Simulation summary

6R-TaSe2, Te substitutional on Se (site 1 of 4), 1 of 16 replaced / HSE06+D3(BJ) (remark: doubtful: the cells may differ in a second way, such as a distortion that only some of them made, so their differences needn't come from the stated change) / energy of substitution: 0.64 eV
CdI2-type TiTe2, Bi substitutional on Te, 1 of 18 replaced / PET-OMat-S (machine-learned potential) (remark: doubtful: it includes the strain energy of another functional's geometry) / energy of substitution: 1.27 eV